Calculated properties

orthorhombic Ga-Sc-Bi compound GaScBi₂ (Ama2, No. 40), lattice fixed to that of GaAlBi₂ by GGA-PBEsol (remark: doubtful) → orientationally averaged effective hole mass (harmonic average) 0.240 m_e
monoclinic CaSeF (C2/m, No. 12) by AM05 → orientationally averaged effective hole mass (harmonic average) 2.606 m_e
monoclinic CuNCO (P2₁/m, No. 11), +0.75% (001) biaxial strain by rev-vdW-DF2 (remark: doubtful: it relaxed to a cell whose proportions differ from the given one's by over 8%) → orientationally averaged effective hole mass (harmonic average) 1.705 m_e, energy difference ΔE with respect to the unstrained lattice 0.012 meV/atom, ⟨σ∥⟩ (tension positive) 0.144 GPa
monoclinic TaNbI₆Br₂ (C2, No. 5) by LDA (remark: doubtful: the gap is so narrow that the bands may be inverted) → orientationally averaged effective hole mass (harmonic average) 0.762 m_e